DFT (PBEsol) predicts that NbMoW₆ [Pmmn] (2 + 2 superlattice) has a volume of 15.8 Å³ per atom.